## trigonal LiSnSbSe3 (11-20) (P3m1, trigonal)
r²SCAN+rVV10 results
surface energy: 0.44 J/m²